a shorted capacitor of tetragonal (P4mm) PbZr0.5Ti0.5O3 (001) between Cu(001) electrodes, 16 cation planes thick, ending in (Zr,Ti)O2 below and PbO above, ordered alloy, fcc Cu strained to fit the film, single domain, polarized toward the top interface, planes counted from the interface that the polarization points away from by r2SCAN+rVV10 (remark: not checked against measurements) => Fermi-level density of states of cation layer 1 0.026 per eV per cation, Fermi-level density of states of cation layer 2 0.0058 per eV per cation, Fermi-level density of states of cation layer 3 0.0017 per eV per cation, Fermi-level density of states of cation layer 4 9.1e-05 per eV per cation, Fermi-level density of states of cation layer 5 5.8e-05 per eV per cation, Fermi-level density of states of cation layer 6 2.4e-06 per eV per cation
a shorted capacitor of wurtzite Al0.67Sc0.33N (0001) between Pt(111) electrodes, 8 cation planes thick, ordered alloy with zigzag chains of the rarer cation, fcc Pt strained to fit the film, abrupt single-domain model, with Ti in place of the metal of the electrode's first plane at its top interface, polarized toward the top interface, planes counted from the interface that the polarization points away from by r2SCAN+rVV10 (remark: not checked against measurements; an electrode reconstructed) => Fermi-level density of states of cation layer 1 0.020 per eV per cation, Fermi-level density of states of cation layer 2 0.0041 per eV per cation, Fermi-level density of states of cation layer 3 0.00041 per eV per cation, Fermi-level density of states of cation layer 4 0.00010 per eV per cation, Fermi-level density of states of cation layer 5 0.00014 per eV per cation, Fermi-level density of states of cation layer 6 0.00073 per eV per cation
zero-bias MIM junction of FE ZrO₂(001) (Pca2_1) with Mo(110) on both sides, 8 cation planes thick, bcc Mo strained to fit the film, abrupt single-domain model, polarization counted from cubic fluorite, with 1/2 O added for each outermost cation at its top interface, polarized toward the top interface, planes counted from the interface that the polarization points away from by r2SCAN+rVV10 (remark: not checked against measurements) => Fermi-level density of states of cation layer 1 0.085 per eV per cation, Fermi-level density of states of cation layer 2 0.0050 per eV per cation, Fermi-level density of states of cation layer 3 0.00029 per eV per cation, Fermi-level density of states of cation layer 4 2.7e-05 per eV per cation, Fermi-level density of states of cation layer 5 3.5e-05 per eV per cation, Fermi-level density of states of cation layer 6 0.00046 per eV per cation
a shorted capacitor of tetragonal (P4mm) PbZr0.5Ti0.5O3 (001) between O-ended IrO2(101) electrodes, 11 cation planes thick, ending in (Zr,Ti)O2, ordered alloy, rutile IrO2 strained to fit the film, abrupt single-domain model, planes counted from the interface that the polarization points away from by r2SCAN+rVV10 (remark: not checked against measurements; the electrode is strained by up to 5.9%; an electrode reconstructed) => Fermi-level density of states of cation layer 1 0.045 per eV per cation, Fermi-level density of states of cation layer 2 0.014 per eV per cation, Fermi-level density of states of cation layer 3 0.0014 per eV per cation, Fermi-level density of states of cation layer 4 0.00037 per eV per cation, Fermi-level density of states of cation layer 5 4.6e-05 per eV per cation, Fermi-level density of states of cation layer 6 1.7e-05 per eV per cation